Ge2Te3 (C2/m) by HSE -> theoretical band gap 1.6 eV
Rh₂Sr₃ (R-3) by r²SCAN -> incompressibility 29 GPa
SnHgK₂Te₄ (I-42m), (301)-oriented surface by r²SCAN -> surface energy per unit area 0.3 J m-2
Sc2IrGa8 (P4/mmm) by r2SCAN+rVV10 -> mean atomic volume 17 Å³ per atom
Cu₂SiSeS₂ (Imm2) by B3LYP -> magnetic moment per atom 0.0 μ_B/atom
ZnCl2 (I-42d) by MPB, on r2SCAN with the gap of HSE06 -> min. pitch of two adjacent waveguides operating at 1310 nm 3160 nm
M-TaYO₄ by HSE -> lattice contribution to the a-axis thermal conductivity at room temperature (HSE06 + BTE) 6.45 W/(m K), bb component of the lattice thermal conductivity tensor at room temperature (BTE with HSE06 force constants) 4.19 W/(m K), phonon thermal conductivity along c at room temperature from Boltzmann transport calculations with the HSE06 hybrid functional 6.28 W/(m K), MFP below which phonons contribute 50% of κ_lat at room temperature (HSE06, BTE) 20.2 nm, Tr(κL)/3 of the isotope-pure crystal at room temperature from the phonon Boltzmann equation with HSE06 5.56 W/(m K), proportion of heat-carrying phonon scattering due to 4-phonon interactions at room temperature (Peierls-Boltzmann equation, HSE06 hybrid functional) 5.0 %
Be₄TcNb (P6₃mc) by r²SCAN -> theoretical density 5.96 g/cc, energy above the convex hull of competing phases -100 meV atom⁻¹, cohesive energy 5.09 eV/atom, Fermi-level density of states 0.22 per eV per atom